First-principles data

β-Si₃N₄(10-10) after N → 3 Cl substitution at 4.5 sites/nm² on the clean surface, periodic surface cell, 1.32 nm² in area; r2SCAN+rVV10 (remark: a rebuilt layer, which a real surface needn't reach); mean net atomic charge (Bader) before modification, surface Si that gains 1 added Cl neighbors 3.12 e; mean Bader charge of surface Si bonded to 1 added Cl, after modification 3.17 e; mean d(Si–N) of intact back bonds, pre-modification, surface Si receiving 1 added Cl 1.650 angstrom; mean Si–N back-bond length after modification, intact back bonds of surface Si bonded to 1 added Cl 1.735 angstrom
H₃O⁺-mediated Si–N hydrolysis in the SiN_x cluster model Si(NH₂)₂F-NHSiH₃ in aqueous acid, 1 further explicit water, etchant at 1 mol/L, an alternative to the lowest path found, associative path; ωB97M-V/C-PCM//B3LYP-D4 (remark: this method missed its lab check; with so few waters the separated reactants lie too high, so the etchant seems too reactive; ωB97M-V's Si-N barriers are far below those from measured etch rates); overall free-energy barrier ΔG‡ (25 °C, largest climb from the reactants or any earlier minimum) 86.3 kJ/mol
[WO₂Cl₂(OH)₂]2- (solvent: water), distorted octahedral, S = 0; B3LYP-D4/C-PCM with no outer waters; bond distance R(W–Cl) 2.718 angstrom; length of the terminal W–oxo bond 1.744 angstrom; W–OH distance 1.958 angstrom
N dangling bond (backed by two Si) with added H near the interface of nitrided SiO2 on Si(001), 2.0 angstroms inside the SiO₂ (amorphous) from interface 2; r2SCAN (remark: one site in one model; a lower structure may be missing; the same calculation in HSE06 missed its lab check); energy of passivation with H₂ molecules as the source or sink of atoms (EF midway between the Si VBM and CBM, negative if exothermic) -1.91 eV